DFT results

Compound	Functional	Remark	Reaction energy (each species adsorbed separately) [eV]
the reaction AlHCl* → AlCl* + H* on Al-terminated Ni2Al3(10-11)	rev-vdW-DF2	this method puts whole depositions too far uphill	-0.21